Calculated properties

When magnesium mercury arsenide (MgHg3As16) (P1) (temperature: 600, bands: hse06, carriers: electrons, doping: 19) is calculated with r²SCAN's bands fitted to HSE06's (with spin-orbit coupling), the E_CBM − E_VBM of the bands used (HSE06+SOC) is 0.97 eV.
We ran r²SCAN's bands fitted to HSE06's (with spin-orbit coupling) on PdS2 (C2/c) (temperature: 600, bands: hse06, carriers: electrons, doping: 19) and found that its E_CBM − E_VBM of the bands used (HSE06+SOC) is 1.09 eV.
We ran r²SCAN's bands fitted to HSE06's (with spin-orbit coupling) on Hg2BeTe3 (Cc) (temperature: 900, bands: hse06, carriers: electrons, doping: 19) and found that its E_CBM − E_VBM of the bands used (HSE06+SOC) is 0.89 eV.
When Mo4SiO8 (F-43m) (temperature: 900, bands: hse06, carriers: electrons, doping: 19) is calculated with r²SCAN's bands fitted to HSE06's (with spin-orbit coupling), the E_CBM − E_VBM of the bands used (HSE06+SOC) is 1.69 eV.
When cesium copper oxide (CsCuO) (Cmcm) (temperature: 300, bands: hse06, carriers: holes, doping: 19) is calculated with r²SCAN's bands fitted to HSE06's (with spin-orbit coupling), the E_CBM − E_VBM of the bands used (HSE06+SOC) is 2.25 eV.
We ran r²SCAN's bands fitted to HSE06's (with spin-orbit coupling) on lead bismuth telluride (PbBi2Te4) (R-3m) (temperature: 600, bands: hse06, carriers: holes, doping: 19) and found that its E_CBM − E_VBM of the bands used (HSE06+SOC) is 0.20 eV.
We ran r²SCAN's bands fitted to HSE06's (with spin-orbit coupling) on barium nickel carbide (BaNiC2) (P41) (temperature: 600, bands: hse06, carriers: electrons, doping: 19) and found that its E_CBM − E_VBM of the bands used (HSE06+SOC) is 1.60 eV.
We ran r²SCAN's bands fitted to HSE06's (with spin-orbit coupling) on CdZnAs4 (P41) (temperature: 900, bands: hse06, carriers: holes, doping: 19) and found that its E_CBM − E_VBM of the bands used (HSE06+SOC) is 1.56 eV.